First-principles data

Formula  Symmetry  Case  Method  Result
Y₂TaN₃O  Immm, No. 71  -  r2SCAN meta-GGA  volume 13.6 Å³ per atom
Rb₂TeBr₂Cl₂I₂  C2/m, No. 12  -  HSE06 hybrid DFT  calculated band gap 2.56 eV
Pt₂S₃  R3̄m, No. 166  at 1.5 gigapascals  GFN1-xTB (tight binding)  density of states within about 0.2 eV of the Fermi level 0.266 states/eV per atom
Hg₄Zn₄Se₇Te  P3m1, No. 156  -  AM05  calculated band gap 0.00 eV